According to HSE06 on r2SCAN geometries, an H atom (neighbours Ga at 1.54 Å (which has 3 O); nearest O at 2.48 and 2.61 Å) at an O vacancy holding one H (charge -1; as H on metal; the missing O was bonded to 1 In and 2 Ga; nearest metals Ga at 1.8 Å, Ga at 1.8 Å, In at 2.1 Å, Ga at 3.6 Å and Ga at 3.6 Å) in a-InGaZnO (In:Ga:Zn = 2:3:1) (remark: such values missed their lab check, which had only other elements; a learned potential made the glass; it may ionize in a larger cell; metals trap two of the electrons, and in HSE06 such forms are almost never as stable as charge +1) has a quadrupole coupling C_Q of ²H of 0.081 MHz and a field-gradient asymmetry η of 0.11. According to LAK on r2SCAN geometries, an H atom (neighbours Ga at 1.54 Å (which has 3 O); nearest O at 2.31 and 2.63 Å) at an O vacancy holding one H (charge -1; as H on metal; the missing O was bonded to 1 In and 2 Ga; nearest metals Ga at 1.5 Å, In at 1.6 Å, Ga at 2.3 Å, Ga at 3.3 Å and Zn at 3.6 Å) in a-InGaZnO (In:Ga:Zn = 1:4:1) (remark: such values missed their lab check, which had only other elements; a learned potential made the glass; metals trap two of the electrons, and in HSE06 such forms are almost never as stable as charge +1) has a quadrupole coupling C_Q of ²H of 0.083 MHz and a field-gradient asymmetry η of 0.08. At the LAK on r2SCAN geometries level, an H atom (of a hydroxyl; nearest O at 0.983 and 1.90 Å; its O has Ga at 1.85 Å (which has 4 O), In at 2.22 Å (5 O)) at interstitial H (charge -1; as a hydroxyl; nearest metals Ga at 2.3 Å, In at 2.6 Å, Zn at 3.0 Å, Ga at 3.1 Å and In at 3.1 Å) in amorphous InGaZnO4 of low density (4.75 g/cm³) (remark: such values missed their lab check, which had only other elements; a learned potential made the glass; metals trap two of the electrons, and in HSE06 such forms are almost never as stable as charge +1) shows a quadrupole coupling C_Q of ²H of 0.239 MHz and a field-gradient asymmetry η of 0.11. At the LAK on r2SCAN geometries level, an H atom (neighbours Ga at 1.53 Å (which has 3 O); nearest O at 2.42 and 2.52 Å) at an O vacancy holding two H (charge 0; as two H on metals; the missing O was bonded to 1 In and 2 Ga; nearest metals Ga at 1.8 Å, In at 2.2 Å, Ga at 2.5 Å, Ga at 2.9 Å and Ga at 3.5 Å) in indium gallium oxide (amorphous, 3 In per 1 Ga) (remark: such values missed their lab check, which had only other elements; a learned potential made the glass) shows a quadrupole coupling C_Q of ²H of 0.082 MHz and a field-gradient asymmetry η of 0.08. At the HSE06 on r2SCAN geometries level, an H atom (neighbours Zn at 1.60 Å (which has 3 O), In at 2.18 Å (5 O); nearest O at 2.60 and 2.85 Å) at an O vacancy holding one H (charge +1; as H on metal; the missing O was bonded to 2 In, 1 Ga and 1 Zn; nearest metals Zn at 1.9 Å, In at 2.2 Å, Ga at 2.4 Å, In at 2.6 Å and Zn at 3.1 Å) in a-InGaZnO (In:Ga:Zn = 2:1:2) (remark: such values missed their lab check, which had only other elements; a learned potential made the glass) shows a quadrupole coupling C_Q of ²H of 0.066 MHz and a field-gradient asymmetry η of 0.12. According to HSE06 on r2SCAN geometries, an H atom (neighbours Zn at 1.79 Å (which has 3 O), In at 1.98 Å (5 O), In at 2.02 Å (5 O); nearest O at 2.46 and 2.47 Å; H at 2.19 Å) at an O vacancy holding two H (charge 0; as two H on metals; the missing O was bonded to 3 In and 1 Zn; nearest metals Zn at 1.9 Å, In at 2.1 Å, In at 2.2 Å, In at 2.7 Å and Zn at 3.2 Å) in amorphous In-Zn oxide (In:Zn = 1:1) (remark: such values missed their lab check, which had only other elements; a learned potential made the glass; the sign means little, as η is near 1) has a quadrupole coupling C_Q of ²H of 0.041 MHz and a field-gradient asymmetry η of 0.93. According to r²SCAN, an H atom (neighbours Zn at 1.76 Å (which has 3 O), In at 1.79 Å (4 O); nearest O at 2.65 and 2.90 Å) at an O vacancy holding one H (charge -1; as H on metal; the missing O was bonded to 2 In and 2 Zn; nearest metals Zn at 1.9 Å, In at 1.9 Å, Zn at 2.3 Å, In at 2.6 Å and Zn at 3.7 Å) in a-InGaZnO (In:Ga:Zn = 2:1:3) (remark: such values missed their lab check, which had only other elements; a learned potential made the glass; it may ionize in a larger cell; metals trap two of the electrons, and in HSE06 such forms are almost never as stable as charge +1) has a quadrupole coupling C_Q of ²H of 0.064 MHz and a field-gradient asymmetry η of 0.27. At the r²SCAN level, an H atom (neighbours Zn at 1.62 Å (which has 3 O), Ga at 1.83 Å (4 O); nearest O at 2.45 and 2.65 Å) at interstitial H (charge -1; as H on metal; nearest metals Zn at 1.6 Å, Ga at 1.8 Å, In at 3.0 Å, In at 3.2 Å and Zn at 3.3 Å) in a-InGaZnO (In:Ga:Zn = 2:1:1) (remark: such values missed their lab check, which had only other elements; a learned potential made the glass; usually not the lowest form at this charge) shows a quadrupole coupling C_Q of ²H of 0.078 MHz and a field-gradient asymmetry η of 0.03. At the HSE06 on r2SCAN geometries level, an H atom (of a hydroxyl; nearest O at 1.013 and 1.61 Å; its O has Ga at 2.01 Å (which has 4 O), Zn at 2.07 Å (4 O), In at 2.27 Å (5 O)) at interstitial H (charge +1; as a hydroxyl; nearest metals Ga at 2.4 Å, In at 2.6 Å, In at 2.6 Å, Zn at 2.7 Å and Zn at 2.9 Å) in a-InGaZnO (In:Ga:Zn = 1:3:6) (remark: such values missed their lab check, which had only other elements; a learned potential made the glass) shows a quadrupole coupling C_Q of ²H of 0.163 MHz and a field-gradient asymmetry η of 0.02. According to LAK on r2SCAN geometries, an H atom (of a hydroxyl; nearest O at 0.991 and 1.71 Å; its O has Zn at 1.94 Å (which has 4 O), Zn at 2.22 Å (5 O), In at 2.26 Å (6 O)) at interstitial H (charge +1; as a hydroxyl; nearest metals Zn at 2.2 Å, Zn at 2.3 Å, Zn at 2.4 Å, In at 2.8 Å and In at 2.9 Å) in amorphous In-Ga-Zn oxide (In:Ga:Zn = 5:1:6) (remark: such values missed their lab check, which had only other elements; a learned potential made the glass) has a quadrupole coupling C_Q of ²H of 0.209 MHz and a field-gradient asymmetry η of 0.07. At the r²SCAN level, an H atom (neighbours Ga at 1.55 Å (which has 3 O), Zn at 1.93 Å (4 O), Zn at 2.15 Å (4 O); nearest O at 2.33 and 2.37 Å) at an O vacancy holding one H (charge -1; as H on metal; the missing O was bonded to 2 Ga and 2 Zn; nearest metals Ga at 1.4 Å, Ga at 1.7 Å, Ga at 2.1 Å, Ga at 3.0 Å and Ga at 3.6 Å) in gallium zinc oxide (amorphous, 5 Ga per 1 Zn) (remark: such values missed their lab check, which had only other elements; a learned potential made the glass; metals trap two of the electrons, and in HSE06 such forms are almost never as stable as charge +1) shows a quadrupole coupling C_Q of ²H of 0.085 MHz and a field-gradient asymmetry η of 0.24. According to HSE06 on r2SCAN geometries, an H atom (neighbours Ga at 1.70 Å (which has 4 O), In at 1.79 Å (5 O); nearest O at 2.39 and 2.43 Å) at an O vacancy holding one H (charge -1; as H on metal; the missing O was bonded to 2 In and 2 Ga; nearest metals In at 2.0 Å, In at 2.3 Å, Ga at 2.3 Å, Ga at 2.3 Å and In at 2.9 Å) in amorphous In-Ga-Zn oxide (In:Ga:Zn = 3:2:1) (remark: such values missed their lab check, which had only other elements; a learned potential made the glass; it may ionize in a larger cell; metals trap two of the electrons, and in HSE06 such forms are almost never as stable as charge +1) has a quadrupole coupling C_Q of ²H of 0.089 MHz and a field-gradient asymmetry η of 0.19.